First-principles data

| Compound | Space group | Method | Result |
|---|---|---|---|
| monoclinic Fe2AgS3 | P21/c | HSE06 | theoretical E_g^dir 2.24 eV |
| CoSbO2I | P21/m | HSE06 | theoretical E_g^dir 2.74 eV; theoretical E_g (with SOC) 2.53 eV |